Simulation summary

When ordered Hf$_{0.5}$Zr$_{0.5}$ [P-6m2] (at 3 GPa) is calculated with DFT-PBEsol, the average volume per atom is 21 Å^3/atom. When a 2D form of tungsten disulfide (ε$_{yy}$ = +3.2%, other strain components zero, y in-plane and ⊥ shortest lattice vector) is calculated with Stillinger-Weber (force field) (remark: without LO-TO splitting), the highest-frequency Γ mode without LO–TO splitting is 486 cm⁻¹. In experiments on BeSe (zincblende, F-43m), the smallest direct gap is 5.5 eV (direct gap at zone centre). When beryllium selenide [P4$_2$/mnm] is calculated with HSE06@PBE, the calculated direct gap E$_g$,dir is 4.309 eV. We ran DFT-r2SCAN on In$_5$GaN$_6$ [P3m1] and found that its a-axis lattice constant is 3.491 angstrom, its unit cell dimension c is 16.99 angstrom, its calculated density is 6.741 g/cc and its average nearest-neighbour interatomic distance is 2.105 angstrom. When CoPdB [Ima2] (cell parameters taken from CoNiB) is calculated with DFT-PBEsol, the calculated VBM–CBM gap is 0.0 eV. We ran PET-OMAD-S (machine-learned potential) on GaAl$_2$ [P-3m1] (+3% uniaxial deformation along [0001]) and found that its average volume per atom is 17 Å^3/atom. We ran DFT-PBEsol on Li$_4$CaSe$_2$I$_2$ [P4/mmm] (cell parameters taken from Li$_4$SrSe$_2$I$_2$) and found that its lowest zone-centre optic mode frequency (negative when imaginary) is 35.21 cm⁻¹, its orientationally averaged electronic relative permittivity ε$_r$,∞ is 4.104, its static refractive index n(0) averaged over directions is 2.026 and its signed birefringence (n$_ε$ − n$_ω$) is 0.047. We ran PET-MAD-S 1.6 (machine-learned potential) on InAl$_3$C$_3$ [P-6m2] and found that its C$_{11}$ is 234.4 GPa, its C$_{12}$ is 110.8 GPa, its C$_{13}$ is 46.49 GPa, its C$_{33}$ is 273.2 GPa and its C$_{44}$ is -3.11 GPa.